- film of YCo<sub>5</sub>(10-10) on CaMgC<sub>2</sub>O<sub>6</sub>(10-14): r2SCAN+rVV10 shortest distance across the interface 2.33 Å, interface dipole barrier 0.65 eV